SevenNet-l3i5 (machine-learned potential) gives La2ScZn (P4mm) a formation energy per atom of -0.2 eV atom⁻¹.
PBEsol gives BaSnZnSb2 (Cmc2_1) a formation energy per atom of -0.5 eV atom⁻¹.